Calculated properties

formula; symmetry; case; theory; remark; result; lab value
ordered In0.3Al0.7Sb; C222, #21; -; DD-r2SCANH with spin-orbit coupling; -; theoretical band gap 1.4 eV; -
Mn3Mg2O8; P4_332, #212; -; hybrid DFT (HSE06); -; formation energy -2.0 eV/atom; -
ordered Ba0.5Ca0.5O; R-3m, #166; element: O; DFT (r2SCAN); -; energy of a vacancy of O in a face 5.89 eV; -
TaHfAlN4; P4_122, #91; -; DFT (r2SCAN); -; volume 12 Å³/atom; -
VSiO9P2; P4/ncc, #130; -; r2SCAN+U; -; "density 3.04 g/cm³; energy above competing phases 6 meV/atom"; -
HgPaF7; P21/m; -; r2SCAN+rVV10; -; net magnetic moment 0.0 μB/atom; -
Ni7CuGeSi3; Pm; slab: large; DFT (r2SCAN); -; adsorption energy of H by r2SCAN -0.50 eV; -
Mo4Be3B5; P63/mmc; (11-22) surface; DFT (LDA); -; surface energy 2.7 J/m2; -
orthorhombic MgLiN; -; -; optB86b-vdW; -; formation energy -0.8 eV/atom; -
Zn9Ge8Ta2O30; R-3, #148; -; an optimally tuned hybrid with spin-orbit coupling; -; theoretical band gap 5.3 eV; -
Ca3V5O12; R-3c; -; PET-OMat corrected by r2SCAN+U, by classical dynamics; -; "activation energy of O's diffusion with 2% of its sites empty, in dynamics under a potential corrected by DFT 0.32 eV; log10 of O's tracer diffusion coefficient (or its upper limit) at 1200 K with 2% of its sites empty, in dynamics under a potential corrected by DFT -7.19 cm²/s; log ionic conductivity of O (or its upper limit) at 1200 K with 2% of its sites empty -1.51 log₁₀ of S/cm"; -
beta1-NiZn; P4/mmm; -; DFT (r2SCAN); -; "shear modulus 71 GPa; Young's modulus 186 GPa"; -
WTi2B7; R-3m, #166; -; DFT (r2SCAN); -; volume 8 Å³/atom; -
W2TaNaN4; R-3m, #166; -; r2SCAN+rVV10; -; net magnetic moment 0.0 μB/atom; -
MoTi9N10; P4/m, #83; -; DFT (r2SCAN); -; "density 5.81 g/cm³; energy above competing phases 24 meV/atom; cohesive energy 6.56 eV/atom; states at Fermi level 0.38 per eV per atom"; -
BaAl2Te4; P2/m; -; r2SCAN+rVV10; -; formation energy -1.1 eV/atom; -
Ba23SrBi15O64N; R3m, #160; -; DFT (r2SCAN); -; "density 6.53 g/cm³; energy above competing phases 119 meV/atom; cohesive energy 4.48 eV/atom"; -
HfScAgSe2S2; P4_122, #91; -; hybrid DFT (HSE06); -; net magnetic moment 0.0 μB/atom; -
MgCaSe2; R-3m, #166; -; r2SCAN+rVV10; -; bulk modulus 60 GPa; -
LuAg3Sb2S6; R3; -; r2SCAN+rVV10; -; "density 5.03 g/cm³; cohesive energy 3.79 eV/atom"; -
Li8PbCd4Sn3Te16; Pm; interstitial Ag; r2SCAN+rVV10; with one Li atom pushed out of its site; volume that one added Ag atom takes up 14.4 Å³; -
In2Tl2K2RbI7; I4/mmm, #139; H interstitial; r2SCAN, against HSE06's band edges; -; "defect's acceptor level, above the valence-band top 0.93 eV; defect's deepest level, from the nearer band edge 0.93 eV"; -
Nb2O5; C2/c, #15; -; hybrid DFT (HSE06); -; theoretical band gap 3.3 eV; Nb2O5 (phase not stated): band gap 3.4 eV (n-type)
TiTa3Pt8; Amm2; -; DFT (r2SCAN); -; theoretical band gap 0.0 eV; -